With r2SCAN meta-GGA, we obtain for Zr7N8 in P-1 a degree of elongation of the equilibrium particle shape of 1.01, a particle flatness (Wulff model) of 1.04, a relative area of the most exposed facet family in the Wulff construction of 30 %, a mean surface energy of the equilibrium morphology of 1.475 J/m^2, a 5 nm particle formation energy of -1.716 eV atom⁻¹ and a particle sphericity from the Wulff construction of 0.83.
With r2SCAN+rVV10, we obtain for YAuSn in P6$_{3}$mc a net spin moment of 0.00 μB/atom.
With GGA-PBEsol, we obtain for Zr$_{4}$CN$_{3}$ in R$\bar{3}$m a modulus of rigidity (G) of 168 GPa and an elastic modulus (E) of 415 GPa.
Calculations on In$_{2}$TiO$_{5}$ in Pnma with HSEsol yield an enthalpy of formation of -2.30 eV atom⁻¹.
With r2SCAN, for its lowest face, we obtain for orthorhombic NiSi in Pnma a surface energy of 1.73 J/m^2 and a work function Φ of 4.79 eV. Experiment gives it a work function of 4.82 eV.
With r2SCAN meta-GGA, we obtain for the Li$_{2}$AuGa(110) surface in F$\bar{4}$3m a WF of 3.81 eV.
With r2SCAN+U, we obtain for the Fe$_{10}$OF$_{19}$(001) surface in Amm2 a surface energy of 0.67 J/m^2.
With r2SCAN meta-GGA, we obtain for NiPdTe in P2$_{1}$/m a mass density of 9.71 g/cm³, a crystal binding energy relative to isolated atoms of 3.84 eV atom⁻¹ and a density of states at the Fermi energy of 0.701 per eV per atom.